Calculated properties

crystal  space group  system  method  result
4H-zinc sulfide  -  -  PBEsol, with HSE06's band energies  acoustic phonons' share of the electrons' resistance, to the nearest 5% 0.00 %; momentum relaxation time of electrons 57 fs; electron mobility from full matrix elements, along the best axis 490 cm²/(V s); size of the Seebeck coefficient with 10¹⁸ electrons per cm³, by that model 240 μV/K; electrons' density-of-states mass on HSE06's bands 0.20 mₑ; electron mobility in the basal plane, where the crystal is tetragonal, trigonal or hexagonal 460 cm²/(V s)
ThCo2Ga3  P6/mmm  double counting: fixed, kelvin: 600, wavelength: 633  r2SCAN+DMFT at 600 K with a fixed double counting  paramagnet's gap in DMFT's optics 0.0 eV; reflectance at 633 nm by DMFT 53 %; absorption coefficient at 633 nm by DMFT 61.3 per μm; weight of the conductivity under 0.5 eV by DMFT, as a share of the bands' 92 %; solar absorptance of a metal's flat surface by DMFT 43 %; daylight transmittance of a metal's 10 nm film by DMFT 27 %